DFT results

| crystal | symmetry | case | method | calculated bandgap [eV] |
|---|---|---|---|---|
| (010)-oriented Cr₃C surface | Pnma | t_film = 16.5 Å | HSE06 | 0.00 |